Computed values

compound & space group & case & method & remark & electron effective mass [mₑ] \\
\hline
beta-copper(I) tetraiodomercurate(II) & I$\bar{4}$2m & uniaxial strain ∥ [110]: +2.4%, transverse dimensions constant & DFT-LDA & doubtful: the gap is so narrow that the bands may be inverted & 0.12 \\
ScPb$_{2}$SbO$_{6}$ & P4/mmm & - & GGA-PBE & - & 0.30 \\